DFT results

Calculations on lithium beryllium fluoride (Li$_3$Be$_2$F$_7$) in R$\bar{3}$ with r²SCAN yield a net spin moment of 0.00 μ_B/atom.

With PBE, we obtain for scandium nickel silicide (Sc$_2$Ni$_3$Si$_6$) in Cmmm a net spin moment of 0.00 μ_B/atom.

With r²SCAN, we obtain for potassium chloride (KCl$_3$) in Pm$\bar{3}$n a net spin moment of 0.00 μ_B/atom.

Calculations on rubidium potassium manganese fluoride (Rb$_3$K$_2$Mn$_3$F$_{12}$) in P2 with r2SCAN+U yield a net spin moment of 0.20 μ_B/atom.

With r²SCAN, we obtain for ThMnNi$_4$ intermetallic in Pmma a net spin moment of 0.78 μ_B/atom.

With r2SCAN+U, we obtain for Mn5F6 in P-31m a net spin moment of 0.45 μ_B/atom.

With PBE, we obtain for orthorhombic B$_2$Os a net spin moment of 0.00 μ_B/atom.

Calculations on Al$_2$B$_4$Ca$_2$O$_{11}$ in C2/c with r²SCAN yield a net spin moment of 0.00 μ_B/atom.